Simulation summary

polar orthorhombic (Pca21) Hf0.5Zr0.5O2 with B on 6.25% of the cation sites and compensating vacancies on 1.56% of the O sites (stress-free, one quasi-random Hf15Zr15B2O63 cell, single domain, axis 1 the long one and 3 along the polarization as counted from fluorite) was studied in PBEsol (remark: not checked against measurements), where its d33,f with in-plane substrate clamping, along c equals -3.31 pm/V.
the gas-phase dissociative electron attachment e⁻ + BCl(OEt) → BCl + OEt⁻ was studied in B2GP-PLYP-D3(BJ)//ωB97X-D3(BJ) (remark: not checked against measurements), where its minimum energy thermochemically required for the reaction at 0 K equals 2.65 eV.
Within harmonic transition-state theory on r2SCAN+rVV10//rev-vdW-DF2, the surface reaction cyclo[CCHCHCHCH](ads) → CHCHCHCCH(ads) on IrSi(011) with Si termination (b < a < c setting) (remark: the same calculation in rev-vdW-DF2 missed its lab check on barriers; the barrier may be too low, as DFT didn't follow the whole path) is found to have a log10 of the forward rate coefficient in s⁻¹ at 200 °C of 1.8, a log10 of the forward rate coefficient in s⁻¹ at 300 °C of 3.7, a log10 of the forward rate coefficient in s⁻¹ at 400 °C of 5.1 and a base-10 logarithm of the reverse reaction rate constant in s⁻¹ at 300 °C of 5.4.
the reaction Ti(N(CH3)2)3(Cp)* → Ti(N(CH3)2)2(Cp)* + N(CH3)2* on Al-terminated γ-TiAl(110) was studied in RPBE//rev-vdW-DF2 (remark: this method puts whole depositions too far uphill), where its reaction energy relative to isolated adsorbed species, without coadsorbate interactions equals -1.05 eV.
TlSr2CaCu2O7 (P4/mmm, #123) (crystal structure from r2SCAN) was studied in PBEsol, where its G/A (ballistic) across (001) equals 0.0476 ×10¹⁵ S/m², its G/A (ballistic) across (100) equals 0.246 ×10¹⁵ S/m², its G/A (ballistic) across (110) equals 0.243 ×10¹⁵ S/m², its G/A (ballistic) across (101) equals 0.239 ×10¹⁵ S/m² and its G/A (ballistic) across (111) equals 0.238 ×10¹⁵ S/m².
O vacancy with 2 added F atoms near the amorphous SiO2/amorphous InGaZnO4 interface (at a depth of 5.6 Å in amorphous SiO2 from interface 1) was studied in TASK (remark: one site in one model; the same calculation in HSE06 missed its lab check), where its thermodynamic charge-state transition energy (+1/0) measured from the valence band top of amorphous InGaZnO4 equals 0.52 eV.
Within B2GP-PLYP-D3(BJ)//ωB97X-D3(BJ), gaseous CH2 (name: methylene) (remark: not checked against measurements) is found to have a vertical IP of 10.29 eV, a VEA of 0.08 eV and a first VDE of the corresponding monoanion of 0.90 eV.
The reaction Al-O + HCl → Al-Cl + H-O of one molecule with one Al-O bond in a-Al2O3 (product state at one 1.88 Å bond chosen for a low-energy transition state, attacked Al bonded to 5 O, leaving O bonded to 3 Al at 94° and 131° to that bond) was studied in r2SCAN+rVV10 (remark: a learned potential made the glass; other bonds change too; the molecule falls apart with no barrier; the attacked bond doesn't fully break), where its distance between the attacked Al and the leaving O equals 2.28 Å, its Al···Cl separation of the attacked centre and the guest molecule's Cl equals 2.51 Å, its Cl–H distance (Cl from the molecule, H the transferred atom) equals 2.30 Å and its distance d(O–H) between the leaving and transferred atoms equals 0.98 Å.
Within r2SCAN ΔSCF on r2SCAN+rVV10 geometries, an N atom (bonded to 2 C and Sn; one of 2 alike) of intact adsorbed Sn(NMe2)4 on Ru(0001), with a quarter layer of O in hcp hollows (2×2) (coverage 0.99 per nm²) (remark: its lab check passed, but had no case like this; at best metastable, as a reacted form is lower; a bond of the surface opens) is found to have a N 1s binding energy (referenced to the Fermi level, calibrated to one measured line) of 397.05 eV.
A defect pair of N at an interstitial site and N at an interstitial site in 4H-silicon carbide (4H polytype, charge -1, spin 1/2, about C1 symmetry, nucleus: C with 4 Si at 1.82 to 1.94 Å, 2.36 Å from the atom with the most spin) was studied in HSE06 (remark: this charge is never the stable one), where its smallest-magnitude principal component of the carbon-13 HFC tensor equals 41.9 MHz, its A(¹³C) principal value (second largest in magnitude) equals 42.4 MHz, its ¹³C hyperfine principal value Azz (largest in magnitude) equals 60.7 MHz and its core-polarization contribution to the ¹³C isotropic hyperfine coupling constant equals -5.75 MHz.
InP (F-43m) with Be on 3.7% of the In sites (7.3×10²⁰ cm⁻³) (periodic array of neutral dopants, at the undoped r2SCAN+rVV10 lattice, no spin-orbit coupling) was studied in TASK on r2SCAN geometries (remark: the same calculation in HSE06 missed its lab check), where its upward shift of the absorption onset energy equals 0.366 eV, its optical effective mass of the valence-band holes equals 0.514 m0 and its bare plasma frequency ωp equals 1.40 eV.
Within CCSD(T)//ωB97X-D3(BJ), electron-impact cracking of Sb(NH2)2 gas to Sb(NH2)⁺ + NH2 + 2e⁻ (remark: not checked against measurements) is found to have a minimum energy thermochemically required for the reaction at 0 K of 9.90 eV.